First-principles data

## diamond cubic Si (space group Fd-3m), Te on Si's site next to interstitial O, charge +1, Cs symmetry
RPBE at r2SCAN's lattice results
mean distance from O to 2 Si neighbours (for the defect's O, 64-site cell, one k-point): 1.636 Å

## beta-Si3N4, Si–O complex (Si_{N}–O_{N}), charge state -2, C1 symmetry
r2SCAN results
mean distance from O to 2 Si neighbours (for the defect's O): 1.634 Å
net spin moment: 0 μB